First-principles data

[r2SCAN+rVV10] bare Ta(110) surface, surface Ta atom (bonded to H and 10 Ta, and to Si of the adsorbate; 0.1 Å above the adsorbate-free surface's top heavy atom) beside reacted SiH(NMe2)3 (split into C6H18N3Si (on Ta) and H (on Ta)), coverage 0.81 per nm² (remark: other products may be lower): bond length d(Ta-H) = 1.98 Å, minimum bond distance r_min(Ta–Ta) = 2.82 Å, length of the longest tantalum–tantalum bond = 3.33 Å, Ta–Si bond length to the adsorbate = 2.66 Å